r²SCANh predicts that B2Cu2SSe3 [C2] has an average volume per atom of 16.1 Å^3/atom.
r2SCAN meta-GGA predicts that CdMgTe4Zn2(102) surface [I-42m] has an IP of 5.62 eV.